First-principles data

## HfZrTaSe6 (space group R3)
r²SCAN+rVV10 results
calculated band gap: 0.00 eV

## CrMoB$_2$ (chromium molybdenum boride) (space group Amm2)
DFT-LDA results
calculated band gap: 0.00 eV